W (110), bare, MoCl5 adsorbed on a full inhibitor layer of (dimethylamino)trimethylsilane (bound by SiMe3(NMe2) → SiC5H14N* + ½ H2; 2.0 per nm²), less one molecule per cell,, 1.48 nm² supercell
functional: r²SCAN+rVV10
closest approach of the molecule's Cl to any surface W atom: 2.44 angstrom
closest approach of the molecule's Mo to any surface W atom: 2.66 angstrom
height of the precursor Mo atom above the topmost heavy atom of the undisturbed layer: -2.6 angstrom
net QTAIM (Bader) charge of the adsorbed species: -1.93 e